| crystal | space group | case | theory | remark | result |
|---|---|---|---|---|---|
| tetragonal Hf2Si (dihafnium silicide) | I4/mcm, tetragonal | tungsten-for-silicon substitution (W_Si), substitution level 1/8 | SG4 | - | density of states within about 0.4 eV of the Fermi level 0.660 states/eV per atom |
| cubic Ir7Cr | Fm-3m, cubic | cobalt-for-chromium substitution (Co_Cr), substitution level 1/4 | DFT (PBEsol) | - | density of states within about 0.4 eV of the Fermi level 0.919 states/eV per atom; spin polarisation near the Fermi level 2.43 %; largest spin moment on one atom 1.548 μB |
| tetragonal TcCs2Br4I2 | I4/mmm, tetragonal | - | r2SCAN+SOC | doubtful: a missing or small moment may come from starting with too little spin, or none | density of states within about 0.4 eV of the Fermi level 0.844 states/eV per atom |
| trigonal Zn3PdY3Si2 | P31m, trigonal | neutral silicon vacancy (V_Si), 27-atom simulation cell | mBEEF | - | density of states within about 0.4 eV of the Fermi level 0.423 states/eV per atom |
| tetragonal Ta5Ba2O9 | P4/mmm, tetragonal | neutral barium vacancy (V_Ba), 32-atom simulation cell | r2SCAN meta-GGA | - | density of states within about 0.4 eV of the Fermi level 0.176 states/eV per atom |
| MnNi4Si6 | I-42m | - | DFT (PBEsol) | - | density of states within about 0.4 eV of the Fermi level 0.406 states/eV per atom; spin polarisation near the Fermi level -18.00 %; largest spin moment on one atom 3.369 μB |
| monoclinic Zn4Y2Mg | C2/m, monoclinic | - | GAM | - | density of states within about 0.4 eV of the Fermi level 0.593 states/eV per atom |
| cubic RhIrY2 | Fm-3m, cubic | - | vdW-DF2 | - | density of states within about 0.4 eV of the Fermi level 0.470 states/eV per atom |